Crystal & Space group & Case & Theory & Remark & Result & observed \\
\hline
rutile TiO2 & P42/mnm & (100) surface, 11.5 Å film & r²SCAN+rVV10 & doubtful: it includes the strain energy of another functional's geometry & surface energy 1.23 J m⁻² & TiO2 (rutile, P42/mnm): mean surface energy 2.2 J/m² (calorimetry) \\
LaSi$_2$TaO$_8$ & I-4m2 & (100) surface plane, 10.3 Å thick & PBEsol & - & ionization energy 6.99 eV & - \\